DFT results

Crystal, Case, Theory, E − E(Cmmm) [meV per atom]
hexagonal U3O8, Amm2 starting geometry, MACE-MPA-0 (machine-learned potential), -0.47